| formula | symmetry | system | method | surface energy [J/m²] |
|---|---|---|---|---|
| monoclinic NbOI3(101) slab | No. 5 | - | r2SCAN+rVV10 | 0.17 |
| orthorhombic BaPb2S3(001) slab | No. 71 | - | r2SCAN+rVV10 | 0.41 |
| rhombohedral MoIn26P26Cl(11-20) slab | No. 160 | - | r2SCAN+rVV10 | 0.77 |
| La3Cu2Sb4 | I-42d | (101) surface | DFT-r2SCAN | 0.82 |
| C40 TiSi2 | P6222 | (21-31) surface | DFT-r2SCAN | 1.86 |
| orthorhombic CsBaSr2Ge4(001) slab | No. 35 | - | DFT-r2SCAN | 0.08 |
| tetragonal CuAl2VN4(101) slab | No. 121 | - | DFT-r2SCAN | 1.95 |
| Nb3Ni2Si | Cmcm | (112) surface, no spin | DFT-r2SCAN | 2.27 |
| monoclinic NaSrSbO4(10-2) slab | No. 14 | - | DFT-r2SCAN | 0.90 |
| orthorhombic K2MgSe2(130) slab | No. 72 | - | r2SCAN+rVV10 | 0.36 |
| Li3TaSe4 | P-43m | (100) surface | r2SCAN+rVV10 | 0.27 |
| tetragonal Zr7AgGa2(115) slab | No. 123 | - | DFT-PBEsol | 1.80 |